Q: What does rev-vdW-DF2 give for hydrogen atom adsorbed on Al/Rh-terminated RhAl (110) with a prior H coverage of 13.8 per nm² (slab area 1.01 × 10⁻¹⁴ cm² per cell)?
A: The d_min(H–Rh), adsorbate H to surface Rh is 1.64 angstrom.

Task: estimate the rev-vdW-DF2 result for single H atom on the Rh(111) surface bearing 1.9 CH3C5H4 per nm² (slab area 1.57 × 10⁻¹⁴ cm² per cell).
Answer: d_min(H–Rh), adsorbate H to surface Rh 1.85 angstrom